Computed values

## Ru(cyclo[CH2CHCHCHCHCH])(CO)3 adsorbed on Ru(0001) precovered with 10.1 O per nm², simulation cell of 1.59 nm² in the surface plane
rev-vdW-DF2 results
remark: this method missed its lab check on clean surfaces; an adsorbed state may be short-lived
ΔΔE_ads vs. clean surface (positive = weaker binding): 2.57 eV